Simulation summary

## amine-functionalized monoclinic HfO₂(001) bearing 3.8 bridging NH₂ and 3.8 bridging OH groups per square nanometer, surface Hf atom (bonded to 5 O and N, and to P of the adsorbate; 1.3 Å below the adsorbate-free surface's top heavy atom) beside intact adsorbed PH3, coverage 0.95 per nm²
r2SCAN+rVV10 results
remark: the surface is metastable, as it has a lower form
min. Hf-O bond distance: 2.00 Å
d_max(Hf–O): 2.23 Å
bond distance R(Hf–N): 2.21 Å
Hf–P bond length to the adsorbate: 2.98 Å